Computed values

Crystal & Space group & Case & Functional & Result \\
\hline
Pt$_{14}$CoMo & P4/mmm & neutral Pt monovacancy (VPt) (site 4 of 5), 32-atom supercell & DFT (r2SCAN) & density of states within about 0.4 eV of the Fermi level 1.019 states/eV per atom; spin polarisation near the Fermi level -0.85 %; net spin moment of the cell 5.756 μB; largest spin moment on one atom 2.325 μB \\
CoV$_5$ & Cmmm & neutral vanadium monovacancy ($\mathrm{v_{V}}$) (next to 4 Co and 4 V), 36-atom supercell & DFT (r2SCAN) & density of states within about 0.4 eV of the Fermi level 1.112 states/eV per atom \\
Sc4RhPd2Au & R-3m & - & SG4 & density of states within about 0.4 eV of the Fermi level 0.662 states/eV per atom \\
ordered MoAs$_{0.5}$P$_{0.5}$ & P-6m2 & W-for-Mo substitution (WMo), sublattice concentration 1/18 & DFT (r2SCAN) & density of states within about 0.4 eV of the Fermi level 0.419 states/eV per atom \\
Y$_2$La$_2$O & P4/mmm & neutral native Y interstitial ($\mathrm{Y_{i}}$), 30-atom supercell & HLE17 & density of states within about 0.4 eV of the Fermi level 1.481 states/eV per atom \\
A15 PtV$_3$ & - & W-for-vanadium substitution ($\mathrm{W_{V}}$), sublattice concentration 1/24 & hybrid DFT (HSE06) & density of states within about 0.4 eV of the Fermi level 0.780 states/eV per atom \\
Sr5InGa5 & P-6m2 & neutral Ga vacancy (4-fold site), 33-atom cell & DFT (LDA) & density of states within about 0.4 eV of the Fermi level 0.561 states/eV per atom \\
Ca$_8$Sr$_4$Ba & C2/m & - & optB88-vdW & density of states within about 0.4 eV of the Fermi level 1.346 states/eV per atom \\